{"formula": "cubic elpasolite CrKRb2F6(1 1 0) surface", "case": "film 9.5 angstroms in thickness", "xc": "MACE-MPA-0 (machine-learned potential)", "surface energy per unit area [J/m2]": 0.42}